| crystal | system | functional | d(Ge–H) of the new bond in the product [angstrom] |
|---|---|---|---|
| Ge(111):H (1 H per top Ge) | etch step (*Ge)GeBr3 + HF(g) + H2O(g) → *GeH + GeBr3F(g) + H2O(g) (HF breaking the last Ge-Ge back bond, with H2O as the proton's relay), 1.25 nm² cell | r2SCAN+rVV10 | 1.54 |